{"formula": "YRh8P2", "sg": "C2/m, No. 12", "xc": "r²SCAN", "bare Drude plasma energy [eV]": 3.52, "unscreened plasma energy (minimum over polarisation directions) [eV]": 2.45, "lowest-energy plasmon [eV]": 19.02, "Q_LSP (−ε′/ε″) at 633 nm": 0.42, "absorptance averaged over the solar spectrum in the opaque limit [%]": 31, "daylight transmittance of a 10 nm film [%]": 17}